At the optB88-vdW level, Al₂NP [P3m1, No. 156] ((0001) plane strained biaxially by -1.5%) shows an E_strain of 5.313 meV/atom and an average in-plane normal stress (+ tensile, − compressive) of -3.800 GPa.

At the DFT (PBE) level, HfRuV2S8 [P2/m] shows a N(E) within ~0.4 eV of EF of 0.627 states/eV per atom.

According to DFT (PBE), Lu₃Ni₁₁B₄ [P6/mmm, No. 191] has a formation energy per atom of -0.51 eV/atom.

According to SevenNet-l3i5+D3(BJ) (machine-learned potential), ordered Na₀.₅Li₀.₅S [P6₃/mmc, No. 194] has a C44 of 0.41 GPa.